compound, case, theory, remark, result
amorphous oxide with a metal composition of In:Ga:Zn = 1:1:2, "Ga atom (bonded to 4 O; 3.87 Å from the defect) at interstitial H (charge -1; as a hydroxyl; nearest metals Zn at 2.5 Å, Ga at 2.5 Å, Zn at 2.6 Å, Ga at 2.7 Å and Zn at 2.8 Å)", LAK on r²SCAN geometries, "such values missed their lab check; a learned potential made the glass; metals trap two of the electrons, and in HSE06 such forms are almost never as stable as charge +1; includes a lasting rearrangement of the glass; the sign means little, as η is near 1", NQCC C_Q for Ga-71 -8.3 MHz
an extra Au atom in amorphous SiO2, "charge +3, Fermi level at mid-gap, mean over cells' lowest sites", PBEsol on r²SCAN geometries, not checked against measurements; a learned potential made the glass; charge or spin leaves the guest in some cells; an electronic state is unsure, insertion energy relative to bulk Au 10.80 eV; solution energy with a gas-phase Au atom as reference 7.06 eV
clean m-HfO₂(001), "O atom (in C6H15O3Si; bonded to C and Si, and to Hf of the surface; O-C 1.49 Å, O-Si 1.70 Å, O-surface Hf 2.26 Å) of reacted Si(OEt)4 (split into C6H15O3Si (on Hf and O) and C2H5O (on Hf)), θ = 0.95 nm⁻²", PBEsol ΔSCF on r²SCAN+rVV10 geometries, "its lab check passed, but had no case like this; the surface is metastable, as it has a lower form; other products may be lower", "O 1s binding energy (referenced to the vacuum level of the adsorbate-free surface, calibrated to one measured line) 539.44 eV; O 1s BE shift from the substrate signal 3.25 eV"
Pmc21 MgZnO₂ doped with 2.6×10^21 cm^-3 Nb on Mg sites (12.5% substitution), "ordered-alloy model without spin-orbit coupling, periodic arrangement of neutral dopant atoms, undoped bulk r2SCAN cell dimensions", HSE06 on r²SCAN geometries, not checked against measurements, calculated mean energy of the majority-spin Nb d level in the gap above the valence band edge 3.53 eV; calculated onset of the majority-spin Nb d-derived gap states above the VBM 3.50 eV; calculated upper band edge of the in-gap Nb d level (majority spin) above the VB edge 3.57 eV; percent occupancy of the majority-spin Nb d level in the forbidden gap 100 %; Nb weight of the majority-spin Nb d level in the band gap 80 %